Computed values

At the DFT-PBEsol level, ordered Cd$_{0.5}$Zn$_{0.5}$WO$_{4}$ (P2, monoclinic) (uniaxial strain ∥ [010]: +3%, transverse dimensions constant) shows a mean distance to the nearest neighbour of 1.896 Å, a shortest distance from Cd to its first shell of neighbours of 2.207 Å and a longest distance from Cd to its first shell of neighbours of 2.393 Å.